NH2 on CH2CHCH2-precovered Rh(211) (2.8 CH2CHCH2/nm²), cell cross-section 1.07 nm^2 | RPBE//rev-vdW-DF2 (remark: the same calculation in rev-vdW-DF2 missed its lab check on clean surfaces) | E_f (vs. NH3(g), H2(g)): 0.25 eV | weakening of adsorption relative to the clean surface (positive if weaker): 0.77 eV
wurtzite aluminum nitride (space group P63mc), Pd substitutional on Al (Pd_Al), charge 0, spin 3/2, about C3v symmetry, nucleus: Al with 4 N at 1.88 to 1.89 Å, 3.11 Å from the atom with the most spin, mean of 3 alike | DFT-HSE06 (remark: the isotropic part lacks core polarization) | smallest-magnitude principal value of the ²⁷Al hyperfine tensor: -0.37 MHz | aluminum-27 A-tensor principal value ranked second by magnitude: -1.43 MHz | principal ²⁷Al hyperfine coupling of largest magnitude: -2.05 MHz